DFT results

When the H<sub>i</sub>–N<sub>O</sub> complex in ZnO (charge +1, spin 1/2, about Cs symmetry, nucleus: Zn with 3 O at 1.90 to 1.93 Å and 1 H at 2.09 Å, 2.76 Å from the atom with the most spin) is calculated with PBEsol on HSE06 geometries, the quadrupole coupling constant of ⁶⁷Zn is 50.1 MHz and the net spin within the atom's Voronoi cell is 0.007 electrons.
When Zn on Ga's site next to Zn on Ga's site in InGaZnO4 (P2/m) (Ga and Zn ordered in rows, charge -1, spin 1/2, about Cs symmetry, nucleus: Zn with 4 O at 1.94 to 2.00 Å, 2.46 Å from the atom with the most spin) is calculated with r2SCAN on HSE06 geometries, the quadrupole coupling constant of ⁶⁷Zn is 13.5 MHz and the net spin within the atom's Voronoi cell is 0.034 electrons.